DFT results

r2SCAN+rVV10 gives an unsupported 4-cation-layer (101) slab cleaved from ferroelectric o-Hf₀.₅Zr₀.₅O₂ (Pca21) (c as the polar axis, Hf layers alternating with Zr layers, 37 Å² surface cell with 1 H⁺ bound to the negative side and 1 OH⁻ to the positive side) (remark: not checked against measurements; sensitive to the arrangement of H) a vacuum level at the polarization's positive face minus that at its negative face of -0.17 eV. PBEsol on r2SCAN+rVV10 geometries predicts that an unsupported 6-cation-layer (001) slab cleaved from ferroelectric o-ZrO₂ (Pca21) (polar axis [001], 2 NH₃ added to each side of the 27 Å² surface cell, positive and negative refer to the as-cut polarization) (remark: not checked against measurements; the film left that phase as it relaxed, and what it became depends on the search; sensitive to the arrangement of H) has a vacuum level at the polarization's positive face minus that at its negative face of 0.00 eV. r2SCAN+rVV10 predicts that an unsupported 5-cation-layer (101) slab cleaved from ferroelectric o-HfO₂ (Pca21) (c as the polar axis, unpassivated) (remark: not checked against measurements; it may have no barrier to the lower form; only metastable) has a vacuum level at the polarization's positive face minus that at its negative face of -1.63 eV.